DFT results

| crystal | symmetry | case | method | result |
|---|---|---|---|---|
| In₂Al₂PAs₃ | Cmmm | external pressure of 8 GPa | HSE06 | computed band-gap energy 0.00 eV |
| In₅Ga₂PSb₆ | R3m | +2% (0001) biaxial strain, out-of-plane dimension fixed | PBEsol | strain energy 8.174 meV atom⁻¹; ⟨σ∥⟩ (tension positive) 2.024 GPa |